{"formula": "an O vacancy with added H near the interface of orthorhombic Hf0.5Zr0.5O2(100) on amorphous SiO2", "case": "5.7 Å into the amorphous SiO2 from interface 1", "xc": "DFT-r2SCAN", "remark": "one site in one model; includes a wider rearrangement of the stack; the passivant doesn't stay bonded at the defect; not checked against measurements", "binding energy (positive if bound) relative to a free H atom (Fermi level at the VBM of orthorhombic Hf0.5Zr0.5O2) [eV]": 3.39}
{"formula": "an O dangling bond (backed by two Al) with added H near the interface of amorphous Al2O3 on monolayer MoS2", "case": "1.3 Å into the amorphous Al2O3 from interface 1", "xc": "HISS", "remark": "one site in one model; a lower structure may be missing; not checked against measurements", "H binding energy at fixed charge state q = 0 (free-atom reference, positive = bound) [eV]": 5.11}
{"formula": "missing O atom with added H near the Al2O3-on-Ga-terminated-GaAs(001) interface", "case": "0.1 Å into the amorphous Al2O3 from interface 1, the upper cation-terminated (001) face of GaAs against Al2O3", "xc": "DFT-r2SCAN", "remark": "one site in one model; includes a wider rearrangement of the stack; a lower structure may be missing; not checked against measurements", "H binding energy Eb (free-atom reference, positive if bound, EF at the GaAs CBM) [eV]": 1.82}
{"formula": "an Al dangling bond (backed by three N) with added H near the interface of Si3N4 on the polar faces of Al0.25Ga0.75N", "case": "0.7 Å into the Al0.25Ga0.75N from interface 1, the metal face, (0001), of Al0.25Ga0.75N against Si3N4", "xc": "DFT-HSE06", "remark": "one site in one model; a lower structure may be missing; not checked against measurements", "H binding energy Eb (free-atom reference, positive if bound, EF at Al0.25Ga0.75N midgap) [eV]": 2.26, "H binding energy Eb (free-atom reference, positive if bound, EF at the Al0.25Ga0.75N CBM) [eV]": 3.60}
{"formula": "O on C's site with added H near the interface of nitrided SiO2 on the polar faces of 4H-SiC", "case": "depth 6.8 Å into 4H-SiC measured from interface 1, the (0001) Si face of 4H-SiC facing nitrided SiO2", "xc": "HISS", "remark": "one site in one model; the passivant doesn't stay bonded at the defect; not checked against measurements", "H binding energy at fixed charge state q = +1 (free-atom reference, positive = bound) [eV]": 2.25, "H binding energy at fixed charge state q = 0 (free-atom reference, positive = bound) [eV]": 1.67, "binding energy with respect to free atomic hydrogen (positive when bound) for EF at the valence band edge of 4H-SiC [eV]": 1.14, "E_bind(H) (isolated-atom reference, exothermic positive, EF at midgap of 4H-SiC) [eV]": 1.78, "BE w.r.t. free H atom (positive = bound, EF at 4H-SiC CB edge) [eV]": 1.87}
{"formula": "carbon on the oxygen site with added hydrogen near the interface of a-HfO2 on a-In3GaZn2O8", "case": "0.5 Å from interface 1 on the amorphous In3GaZn2O8 side", "xc": "DFT-r2SCAN", "remark": "one site in one model; includes a wider rearrangement of the stack; the passivant doesn't stay bonded at the defect; not checked against measurements", "H binding energy at fixed charge state q = +4 (free-atom reference, positive = bound) [eV]": 2.19, "H binding energy at fixed charge state q = +3 (free-atom reference, positive = bound) [eV]": 3.21}
{"formula": "H-decorated O vacancy near the interface of amorphous HfO2 on amorphous Al2O3", "case": "0.9 Å from interface 1 on the amorphous Al2O3 side", "xc": "DFT-HSE06", "remark": "one site in one model; a lower structure may be missing; not checked against measurements", "energy gain on capture of a free H atom (positive if bound), Fermi level at the centre of the a-HfO2 gap [eV]": 2.70}
{"formula": "Si on Ga's site with added H near the interface of pseudomorphic Al0.25Ga0.75N on GaN(0001)", "case": "interface 1 (Al0.25Ga0.75N on Ga-polar GaN(0001)), 3.6 Å into the GaN", "xc": "DFT-r2SCAN", "remark": "one site in one model; not checked against measurements", "H binding energy Eb (free-atom reference, positive if bound, EF at the GaN CBM) [eV]": 0.92}
{"formula": "V_O–H complex near the Si(001)/Si4O5N2 interface", "case": "0.6 angstroms inside the silicon from interface 2", "xc": "DFT-r2SCAN", "remark": "one site in one model; a nearby site is lower; a lower state of another sort isn't counted; not checked against measurements", "H binding energy at fixed charge state q = 0 (free-atom reference, positive = bound) [eV]": 1.91, "H detachment energy to a free atom (electron chemical potential at the Si valence band top, positive if bound) [eV]": 2.21, "E_bind (isolated H atom reference, EF = EV + Eg/2 of Si, > 0 if bound) [eV]": 1.91, "energy required to remove H as a free atom with EF at the bottom of the Si conduction band [eV]": 1.91}
{"formula": "V_O–H complex near the Si(001)/HfO2 interface", "case": "a-HfO2 region, 6.5 Å from interface 1 (top face of Si(001) facing HfO2)", "xc": "DFT-HSE06", "remark": "one site in one model; a lower structure may be missing; not checked against measurements", "H detachment energy to a free atom (electron chemical potential at the Si valence band top, positive if bound) [eV]": 2.81, "E_bind (isolated H atom reference, EF = EV + Eg/2 of Si, > 0 if bound) [eV]": 3.37}
{"formula": "N on O's site with added H near the interface of amorphous SiO2 on β-Ga2O3(-201)", "case": "3.1 Å from interface 1 on the β-Ga2O3 side", "xc": "DFT-r2SCAN", "remark": "one site in one model; the passivant doesn't stay bonded at the defect; not checked against measurements", "H binding energy at fixed charge state q = +1 (free-atom reference, positive = bound) [eV]": 4.29, "binding energy (positive if bound) relative to a free H atom (Fermi level at the VBM of β-Ga2O3) [eV]": 4.39}
{"formula": "Si on Ga's site with added H near the interface of SiO2 on the polar faces of GaN", "case": "interface 1 (SiO2 on Ga-polar GaN(0001)), 3.3 Å into the GaN", "xc": "DFT-r2SCAN", "remark": "one site in one model; not checked against measurements", "H binding energy at fixed charge state q = 0 (free-atom reference, positive = bound) [eV]": 1.28, "H binding energy Eb (free-atom reference, EF at the GaN VBM, positive = bound) [eV]": 2.71, "H binding energy Eb (free-atom reference, positive if bound, EF at GaN midgap) [eV]": 1.53, "H binding energy Eb (free-atom reference, positive if bound, EF at the GaN CBM) [eV]": 1.28}